DFT results

a free-standing (011) film of 4 cation layers cut from polar orthorhombic (Pca21) ZrO2 (polar axis c, with 1 × (F⁻ added on the positive face and O replaced by F on the negative face) per 38 Å² cell) was studied in one-shot HSE06 on r²SCAN+rVV10 orbitals and geometries (remark: not checked against measurements; the k-mesh can miss a band edge), where its electron affinity from the bulk CBM at the positive polar surface equals 3.57 eV and its EA (bulk band edge, negative polar face) equals 1.77 eV.
a slab model of the orthorhombic Pca21 HfO2 (011) surface (free-standing, 8 cation layers) (polarization along c, NH substituted for O on both surfaces, 1 per surface per 37 Å² cell) was studied in r²SCAN+rVV10 (remark: not checked against measurements; it may have no barrier to the lower form; sensitive to the arrangement of H; only metastable; the k-mesh can miss a band edge), where its electron affinity from the bulk CBM at the positive polar surface equals 0.54 eV and its EA (bulk band edge, negative polar face) equals 1.83 eV.
Within HSE06 on r²SCAN+rVV10 geometries, a free-standing (110) film of 8 cation layers cut from monoclinic (P21/c) Hf0.5Zr0.5O2 (Hf and Zr in alternate planes, bare) (remark: not checked against measurements; the k-mesh can miss a band edge) is found to have an EA (bulk band edge, higher-vacuum-level surface) of 1.39 eV and an electron affinity from the bulk CBM at the surface with the lower vacuum level of 1.37 eV.